the reaction Pt(CH3)3(Cp)* → Pt(CH3)2(Cp)* + CH3* on Si-terminated PtSi(011) (axes b < a < c) precovered with 3.8 N(CH3)2 per nm² (A = 1.58 nm²) was studied in optB88-vdW//rev-vdW-DF2 (remark: the same calculation in rev-vdW-DF2 missed its lab check on clean surfaces' barriers; it binds differently on the clean surface), where its transition-state energy relative to that on the clean surface, both referenced to the gas phase equals 0.77 eV. the reaction Co(CH2CHCH2)(CO)3* → Co(CH2CHCH2)(CO)2* + CO* on Co/Si-terminated CoSi(100) precovered with 2.6 N(CH3)2 per nm² (1.56 nm² cell) was studied in RPBE//rev-vdW-DF2 (remark: the clean surface's value is doubtful), where its transition-state energy relative to that on the clean surface, both referenced to the gas phase equals 0.85 eV. Within r²SCAN+rVV10//rev-vdW-DF2, the transfer of one hydrogen atom from NH3* to the surface, leaving NH2*, on Ir(211) initially covered with 1.6 EtCp groups/nm² (A = 1.82 nm²) (remark: the same calculation in rev-vdW-DF2 missed its lab check on clean surfaces' barriers; the clean surface's cell may differ in width) is found to have a transition-state energy relative to that on the clean surface, both referenced to the gas phase of 0.39 eV. Within r²SCAN+rVV10//rev-vdW-DF2, the dissociation of adsorbed NH3 into adsorbed NH2 and H on Mo(321) with 2.4 preadsorbed Cp ligands per nm² (A = 1.67 nm²) (remark: the same calculation in rev-vdW-DF2 missed its lab check on clean surfaces' barriers; the layer has a lower arrangement that the search missed; the clean surface's cell may differ in width) is found to have a transition-state energy relative to that on the clean surface, both referenced to the gas phase of 0.60 eV. *Si3H8 decomposition to *SiH3SiH2 + *SiH3 over the Si-terminated (10-12) facet of NbSi2 already covered by 6.5 Br adatoms per nm² (A = 1.53 nm²) was studied in optB88-vdW//rev-vdW-DF2 (remark: the same calculation in rev-vdW-DF2 missed its lab check on clean surfaces' barriers; the surface itself rearranges; the layer rearranges into a higher form than its reference, and a lower one may exist; only an estimate, as no saddle converged; it binds differently on the clean surface; the clean surface's value is doubtful), where its transition-state energy relative to that on the clean surface, both referenced to the gas phase equals 3.07 eV. the reaction Ni(CH2CHCH2)2* → Ni(CH2CHCH2)* + CH2CHCH2* on Al/Ni-terminated NiAl(110) precovered with 6.4 CH3 per nm² (0.94 nm² cell) was studied in RPBE//rev-vdW-DF2 (remark: the barrier may be far too high, as the path may not begin at the reactant's lowest pose; the layer rearranges into a higher form than its reference, and a lower one may exist; it binds differently on the clean surface), where its transition-state energy relative to that on the clean surface, both referenced to the gas phase equals 2.24 eV. the reaction Ru(cymene)(chd)* → Ru(chd)* + cymene* on Ru(10-15) precovered with 5.9 NH per nm² (1.69 nm² cell, chd: 1,3-cyclohexadiene, cymene: p-cymene) was studied in optB88-vdW//rev-vdW-DF2 (remark: the same calculation in rev-vdW-DF2 missed its lab check on clean surfaces' barriers; the barrier may be far too high, as the path may not begin at the reactant's lowest pose; the layer rearranges into a higher form than its reference, and a lower one may exist; the search may have missed a lower arrangement of the layer; the clean surface was searched harder than the layer), where its transition-state energy relative to that on the clean surface, both referenced to the gas phase equals 3.58 eV. Within rev-vdW-DF2, the SiH2Cl–H bond-breaking step SiH3Cl* → SiH2Cl* + H* on Si-terminated t-MoSi2(112) with 1.8 C6H6 nm⁻² preadsorbed (A = 1.65 nm²) (remark: this method missed its lab check on clean surfaces' barriers; DFT didn't follow the whole path; the clean surface's cell may differ in width) is found to have a transition-state energy relative to that on the clean surface, both referenced to the gas phase of -0.07 eV. the surface reaction SiH3N(CH3)2_ad → SiH2N(CH3)2_ad + H_ad on Si-terminated TaSi2(10-12) in the presence of 7.9 coadsorbed Br per nm² (A = 1.53 nm²) was studied in optB88-vdW//rev-vdW-DF2 (remark: the same calculation in rev-vdW-DF2 missed its lab check on clean surfaces' barriers; the layer has a lower arrangement that the search missed; the surface itself rearranges; the layer rearranges into a higher form than its reference, and a lower one may exist; may include a further rebuilding of the surface; it binds differently on the clean surface), where its transition-state energy relative to that on the clean surface, both referenced to the gas phase equals 2.35 eV. the surface reaction AlH(CH3)2_ad → Al(CH3)2_ad + H_ad on Al-terminated Al3Ti(110) in the presence of 8.6 coadsorbed Br per nm² (A = 1.4 nm²) was studied in rev-vdW-DF2 (remark: this method missed its lab check on clean surfaces' barriers; the layer has a lower arrangement that the search missed; the surface itself rearranges; counts from the reactant's rearranged layer; may include a further rebuilding of the surface; a lower path, on which other bonds change too, may exist; it binds differently on the clean surface), where its transition-state energy relative to that on the clean surface, both referenced to the gas phase equals 0.55 eV. the surface step H2* → 2 H* over Al-terminated Al3Ta(110) carrying 2.9 I per nm² (A = 1.4 nm²) was studied in rev-vdW-DF2 (remark: this method missed its lab check on clean surfaces' barriers; the saddle is mainly another motion than the bond's breaking; it binds differently on the clean surface), where its transition-state energy relative to that on the clean surface, both referenced to the gas phase equals -0.29 eV. Within RPBE//rev-vdW-DF2, the reaction Ni(dmap)* → Ni* + dmap* on Ni/Si-terminated NiSi(111) precovered with 10.4 O per nm² (1.16 nm² cell, dmap: 1-dimethylamino-2-propoxide) (remark: the layer has a lower arrangement that the search missed; the surface itself rearranges; the layer rearranges into a lower form than its reference; the search may have missed a lower arrangement of the layer; may include a further rebuilding of the surface; the clean surface was searched harder than the layer; only an estimate, as no saddle converged) is found to have a transition-state energy relative to that on the clean surface, both referenced to the gas phase of -0.29 eV. Within rev-vdW-DF2, the reaction TiCpCl3* → Ti(cyclo[CCHCHCHCH])Cl3* + H* on Al-terminated γ-TiAl(110) precovered with 6.6 H per nm² (A = 1.37 nm²) (remark: this method missed its lab check on clean surfaces' barriers; the layer has a lower arrangement that the search missed; counts from the reactant's rearranged layer; the top may be too high, as its layer is in a higher form than the reactant's; it binds differently on the clean surface) is found to have a transition-state energy relative to that on the clean surface, both referenced to the gas phase of -0.59 eV. the reaction SiH2I2* → SiHI2* + H* on Si-terminated NiSi2(111) precovered with 15.6 Ni per nm² (1.15 nm² cell) was studied in r²SCAN+rVV10//rev-vdW-DF2 (remark: the same calculation in rev-vdW-DF2 missed its lab check on clean surfaces' barriers; it binds differently on the clean surface), where its transition-state energy relative to that on the clean surface, both referenced to the gas phase equals -3.22 eV. the reaction Rh(C2H4)2(acac)* → Rh(C2H4)2* + acac* on Rh(111) precovered with 6.4 CH3 per nm² (1.57 nm² cell, acac: acetylacetonate) was studied in r²SCAN+rVV10//rev-vdW-DF2 (remark: the same calculation in rev-vdW-DF2 missed its lab check on clean surfaces' barriers; the barrier may be too high, as the path starts above the reactants' lowest state; the saddle is mainly another motion than the bond's breaking; the slab's lower magnetic state isn't used; it binds differently on the clean surface), where its transition-state energy relative to that on the clean surface, both referenced to the gas phase equals 2.93 eV. Within optB88-vdW//rev-vdW-DF2, the reaction AlH(CH3)2* → Al(CH3)2* + H* on Al-terminated θ-CuAl2(001) precovered with 2.2 dmap per nm² (1.83 nm² cell, dmap: 1-dimethylamino-2-propoxide) (remark: the same calculation in rev-vdW-DF2 missed its lab check on clean surfaces' barriers; the surface itself rearranges; it binds differently on the clean surface; the clean surface's cell may differ in width) is found to have a transition-state energy relative to that on the clean surface, both referenced to the gas phase of 0.19 eV. the reaction Ni(CH2CHCH2)(Cp)* → Ni(Cp)* + CH2CHCH2* on Ni-terminated δ-Ni2Si(100) (axes b < a < c) precovered with 13.4 Si per nm² (A = 1.05 nm²) was studied in RPBE//rev-vdW-DF2 (remark: the surface itself rearranges; it binds differently on the clean surface; the clean surface's value is doubtful; the top lies below the separated reactants or products), where its transition-state energy relative to that on the clean surface, both referenced to the gas phase equals 0.10 eV. Within optB88-vdW//rev-vdW-DF2, H transfer to the surface (SiH3CH3* → SiH2CH3* + H*) on the Si-terminated C54-TiSi2(111) slab with a preadsorbed Si adlayer of 8.8 atoms nm⁻² (A = 1.36 nm²) (remark: the same calculation in rev-vdW-DF2 missed its lab check on clean surfaces' barriers; it binds differently on the clean surface; the clean surface's value is doubtful) is found to have a transition-state energy relative to that on the clean surface, both referenced to the gas phase of 0.96 eV. the reaction SiH2Cl2* → SiH2Cl* + Cl* on Si-terminated IrSi(011) (axes b < a < c) precovered with 4.4 PF3 per nm² (A = 1.57 nm²) was studied in RPBE//rev-vdW-DF2 (remark: the clean surface's value is doubtful; it binds differently on the clean surface), where its transition-state energy relative to that on the clean surface, both referenced to the gas phase equals 1.94 eV. Within r²SCAN+rVV10//rev-vdW-DF2, the reaction Si3H8* → SiH3SiH2* + SiH3* on Ru/Si-terminated CsCl-type RuSi(110) precovered with 7.2 Cl per nm² (A = 0.97 nm²) (remark: the same calculation in rev-vdW-DF2 missed its lab check on clean surfaces' barriers; the surface itself rearranges; the layer rearranges into a higher form than its reference, and a lower one may exist; the clean surface was searched harder than the layer; only an estimate, as no saddle converged) is found to have a transition-state energy relative to that on the clean surface, both referenced to the gas phase of 1.33 eV. the reaction Ru(dmbd)(CO)3* → Ru(dmbd)(CO)2* + CO* on Al-terminated RuAl(100) precovered with 4.3 C2H5 per nm² (1.61 nm² cell, dmbd: 2,3-dimethylbutadiene) was studied in rev-vdW-DF2 (remark: this method missed its lab check on clean surfaces' barriers; the saddle has no imaginary mode on a rigid slab; it binds differently on the clean surface), where its transition-state energy relative to that on the clean surface, both referenced to the gas phase equals 1.10 eV.